r²SCAN run on CoMn5 [P-62m] finished: lattice constant a = 4.264 Å, length of lattice vector c = 3.921 Å, theoretical density = 8.972 g/cc, ⟨dNN⟩ = 2.420 Å, shortest center-to-vertex distance in the Co coordination polyhedron = 2.418 Å, distance from Co to its farthest first-shell neighbor = 2.462 Å
r²SCAN run on NiNbSi3 [Cmmm], [001] axis strained uniaxially by +1.6% finished: lattice constant a = 3.812 Å, unit-cell parameter b = 20.13 Å, length of lattice vector c = 3.742 Å, theoretical density = 5.455 g/cc, ⟨dNN⟩ = 2.278 Å, shortest center-to-vertex distance in the Nb coordination polyhedron = 2.729 Å